DFT results

Formula & System & Theory & Remark & Quadrupole coupling C_Q of ¹¹⁵In [MHz] & Field-gradient asymmetry η \\
\hline
amorphous In-Ga-Zn-O (In:Ga:Zn = 10:1:1) & In atom (bonded to 4 O; to 5 O without the defect; 2.33 Å from the defect) at an O vacancy holding two H (charge +2; as one H on metal and a hydroxyl; the missing O was bonded to 3 In; nearest metals In at 1.8 Å, In at 2.3 Å, In at 2.3 Å, In at 3.2 Å and In at 3.6 Å) & DFT-r2SCAN & such values missed their lab check, which had only other elements; a learned potential made the glass & -283 & 0.34 \\